compound; space group; system; theory; remark; result; experiment
Mn-Fe-Ni compound MnFeNi2; I-4m2; -; GGA-PBE; -; energy of formation 0.01 eV/atom; -
WN (tungsten nitride); P63mc; P_N defect, 1 of 18 replaced; GGA-PBEsol; -; "lattice constant a 2.919 Å; lattice constant c 6.373 Å; mean distance from the doped site to its 4 nearest neighbours 2.504 Å; change in volume per atom 1.840 %"; -
KScO2 (potassium scandium oxide); R-3m; (11-20)-oriented surface, slab thickness = 8.0 Å; LDA; -; electron affinity 1.38 eV; -
CGeSi6; P3m1; As_Ge defect, 1 of 4 replaced; SevenNet-l3i5 (machine-learned potential); -; substitution energy 0.06 eV; -
tetragonal O2Zr; -; -; GGA-PBE; -; calculated smallest direct gap 4.142 eV; O2Zr (tetragonal, P42/nmc): smallest direct gap = 5.87 eV (film, nanostructure, 5 nm layers in Al2O3 nanolaminate, Al2O3 absorption subtracted, optical transmission and reflection)
ordered Zr0.5Ti0.5N; R-3m; neutral Ti_Zr defect, 32-atom cell, chemical potentials of the pure elements; MACE-MPA-0 (machine-learned potential); -; defect formation energy 0.07 eV; -
Ca-Au-Pb compound Ca2Au2Pb; P4/mbm; -; rSCAN; -; density of states within about 0.4 eV of the Fermi level 0.416 states/eV per atom; -
ordered Hf0.5Ti0.5NCl; Pmm2; -; PBE+D3(BJ); -; volume 17.8 Å³/atom; -
ordered In0.5Ga0.5Sb; -; film with its surfaces parallel to the (11-20) planes, around 9 Å in thickness; LDA; -; ionization energy 4.84 eV; -
Hf4CN3; R-3m; (11-20) surface, 6.4 Å film; revPBE; -; work function 2.84 eV; -
GeSi5; Imm2; (100)-oriented surface, 3.9 Å film with H-terminated surfaces; GGA-PBE; -; ionization energy 4.97 eV; -
CaF2-type CoSi2; -; (110)-oriented surface, slab thickness = 9.4 Å; GGA-PBEsol; -; "mean distance to the nearest neighbour 2.287 Å; distance between the film's outermost nuclei 7.526 Å; shortest distance between two atoms 2.284 Å"; -
Ta2NbIr; Fm-3m; -; r2SCAN+rVV10; -; density of states within about 0.4 eV of the Fermi level 0.437 states/eV per atom; -
ordered Ba0.75Sr0.25MoO4; P1; F_O defect (site 16 of 16), 1 of 32 replaced; r²SCAN; -; net spin moment of the cell 1 μB; -
ordered In0.5Al0.5P0.5As0.5; Pmm2; neutral V_In defect, 32-atom cell, chemical potentials of the pure elements; SevenNet-l3i5+D3(BJ) (machine-learned potential); -; defect formation energy 2.46 eV; -
ScIn3C3 (scandium indium carbide); P-6m2; -; GGA-PBEsol; -; "elastic constant C33 119.2 GPa; elastic constant C44 14.66 GPa; Poisson's ratio (Hill average) 0.385; longitudinal speed of sound in a polycrystal 4.643 km/s; transverse speed of sound in a polycrystal 2.006 km/s; elastic Debye temperature 259.9 K"; -
ε-Ag3Sn; -; (100)-oriented surface, slab thickness = 4.9 Å; GGA-PBE; -; density of states within about 0.2 eV of the Fermi level 0.538 states/eV per atom; -
Na2CuTiS4 (sodium copper titanium sulfide); P-6m2; neutral Cu_S defect (next to 3 Cu), 32-atom cell, chemical potentials of the pure elements; MACE-MPA-0 (machine-learned potential); -; defect formation energy 2.26 eV; -
ordered Ga0.75Al0.25P0.5As0.5; Cm; (010)-oriented surface, slab thickness = 9.8 Å; r²SCAN; doubtful: it includes the strain energy of another functional's geometry; surface energy 0.83 J/m2; -
CuPt-ordered In0.5Ga0.5P; R3m; (11-20)-oriented surface, slab thickness = 8.0 Å; LDA; -; ionization energy 5.51 eV; -
ordered HgAl1.5In0.5Se4; C2; -; GGA-PBEsol; -; volume 26.0 Å³/atom; -
Fe-Co-Ni compound Fe2CoNi; Pmmm; (110)-oriented surface, slab thickness = 4.0 Å; LDA; -; work function 4.85 eV; -
ordered W0.5Mo0.5Si2; C2/m; (100)-oriented surface, slab thickness = 7.9 Å; optB88-vdW; doubtful: it includes the strain energy of another functional's geometry; surface energy 2.40 J/m2; -
Na2PdC2; P-3m1; (11-20) surface, 8.9 Å film; r²SCAN; -; surface energy 0.49 J/m2; -